Simulation summary

1. interstitial-type H defect near the interface of an orthorhombic HfO2(100) layer on non-crystalline SiO2, 0.7 Å into the amorphous SiO2 from interface 1, bonded to 1 O at charge +1, bonded to 1 Si at charge -1: TASK (remark: one site in one model; a metastable level in HSE06; the same calculation in HSE06 missed its lab check) trap energy above the o-HfO2 valence band maximum, 0/-1 transition 0.12 eV